| Compound | Symmetry | System | Method | Remark | Result | measured |
|---|---|---|---|---|---|---|
| AlCsTe2 | I4/mcm | - | vdW-DF3-opt2 | doubtful: it includes the strain energy of another functional's geometry | E_form -0.83 eV/atom | - |
| V3Ti5N2 | I4/mmm | - | HISS | - | DOS near E_F (about ±0.4 eV) 0.399 states/eV per atom; shear modulus (VRH average) 126.2 GPa; Young's modulus (Voigt–Reuss–Hill average) 316.4 GPa; maximum zone-centre phonon frequency ω_max of the modelled cell 677.0 1/cm; Poisson's ratio ν_H in the Hill approximation 0.254; longitudinal wave speed c_L in a polycrystal 8.494 km s⁻¹ | - |
| CoRuMgGe | F-43m | neutral vacancy on the Mg sublattice (V_Mg), 32-atom simulation cell, with respect to the elemental phases | HSE06 | doubtful: it includes the strain energy of another functional's geometry | E_f 2.33 eV | - |
| Al2Ga4PAs5 | R3 | - | r2SCAN | - | cell length a 6.879 Å; c 19.64 Å | - |
| 4H hexagonal perovskite CrBaO3 | - | neutral vacancy on the Ba sublattice (V_Ba) (site 1 of 2), supercell of 40 atoms | HSE06 | not the ground state | spin polarization near E_F 99.64 %; total magnetization of the cell 14 μB; largest local spin magnetic moment μ_spin 1.802 μB | - |
| InIr4Sr2Ge3 | P-4m2 | neutral vacancy on the Ir sublattice (V_Ir) (site 1 of 3), supercell of 30 atoms | PBEsol | - | DOS near E_F (about ±0.4 eV) 0.481 states/eV per atom | - |
| CuNi4 | I4/m | (110)-oriented surface, film thickness 11.7 Å | vdW-DF-cx | doubtful: it includes the strain energy of another functional's geometry | surface energy 3.28 J/m² | - |
| CdSn7O8 | Amm2 | neutral Sn vacancy (site 5 of 5), 32-atom cell, from the pure elements | LDA | doubtful: it includes the strain energy of another functional's geometry | E_f 4.09 eV | - |
| Ag4K4Rb4AsP3 | Cm | - | CAM-B3LYP | doubtful: it includes the strain energy of another functional's geometry | formation energy referenced to the P21/m phases of RbKAgP and RbKAgAs 0.529 meV per atom | - |
| Sn2Pb3SeTe4 | Imm2 | (100)-oriented surface, film thickness 6.7 Å | r²SCAN+rVV10 | - | vacuum work function 4.23 eV | - |
| In2ZnTi9 | P4/mmm | neutral vacancy on the In sublattice (V_In), supercell of 24 atoms | HSE06 | - | DOS near E_F (about ±0.4 eV) 0.911 states/eV per atom | - |
| ScZr5Zn4 | P4/mmm | - | PET-MAD-S 1.6 (machine-learned potential) | doubtful: it relaxed to a cell whose proportions differ from the given one's by over 8%; without LO-TO splitting | highest optical phonon frequency at Γ 190 1/cm | - |
| β-Nb2C | P-31m | - | r2SCAN | - | cell length a 5.431 Å; c 4.948 Å | a = 5.417, c = 4.972 Å (hexagonal) |
| AlFeMgO4 | Imma | Cl at the O position (Cl_O) (next to 2 Al, 1 Fe and 1 Mg), site fraction 1/16 | DD-PBE0 | - | total magnetization of the cell 1 μB; largest local spin magnetic moment μ_spin 4.164 μB | - |
| GaIn3Sr2O8 | R-3m | - | PBEsol | - | shear modulus (VRH average) 30.98 GPa; Young's modulus (Voigt–Reuss–Hill average) 85.97 GPa; maximum zone-centre phonon frequency ω_max of the modelled cell 602.6 1/cm; formation energy referenced to the Fd-3m phases of SrIn2O4 and SrGa2O4 6.294 meV per atom; Poisson's ratio ν_H in the Hill approximation 0.388; longitudinal wave speed c_L in a polycrystal 5.341 km s⁻¹ | - |
| Ga6Te2Se3S | Cm | - | PET-OMAD-S+D3(BJ) (machine-learned potential) | without LO-TO splitting | highest optical phonon frequency at Γ 311 1/cm | - |